Calculated properties

r2SCAN on HSE06 geometries predicts that a Ga–Ga defect pair (GaSi–GaSi) in Si (charge -1, spin 1/2, about D3d symmetry, nucleus: Si with 3 Si at 2.34 to 2.36 Å and 1 Ga at 2.38 Å, 2.38 Å from the atom with the most spin, mean of 6 alike) (remark: the isotropic part lacks core polarization) has an isotropic ²⁹Si hyperfine coupling a of -8.94 MHz and an axial ²⁹Si hyperfine coupling b (A∥ = a + 2b) of -2.83 MHz. PBEsol on HSE06 geometries gives a vacancy–Cl defect pair (VSi–ClC) in 4H-SiC (4H polytype, charge 0, spin 1/2, on the hexagonal site of C and the quasi-cubic site of Si, about C1 symmetry, nucleus: Si with 4 C at 1.84 to 1.90 Å, 1.84 Å from the atom with the most spin, the higher in isotropic coupling's size of 2 such) (remark: the isotropic part lacks core polarization) an isotropic ²⁹Si hyperfine coupling a of 18.5 MHz and an axial ²⁹Si hyperfine coupling b (A∥ = a + 2b) of 0.20 MHz. DD-PBE0 on HSE06 geometries predicts that an O interstitial (O_i) in β-Si3N4 (charge +1, spin 1/2, about C1 symmetry, nucleus: Si with 4 N at 1.69 to 1.80 Å, 1.8 Å from the atom with the most spin, the lower in isotropic coupling's size of 2 such) (remark: the isotropic part lacks core polarization) has an isotropic ²⁹Si hyperfine coupling a of 15.5 MHz and an axial ²⁹Si hyperfine coupling b (A∥ = a + 2b) of -0.76 MHz. r2SCAN on HSE06 geometries predicts that a vacancy–Al defect pair (VN–AlSi) in sinoite (Si2N2O) (charge -1, spin 1/2, about C1 symmetry, nucleus: Si with 1 O at 1.65 Å and 2 N at 1.74 to 1.77 Å, 2.99 Å from the atom with the most spin) (remark: the isotropic part lacks core polarization) has an isotropic ²⁹Si hyperfine coupling a of -644 MHz and an axial ²⁹Si hyperfine coupling b (A∥ = a + 2b) of -32.4 MHz.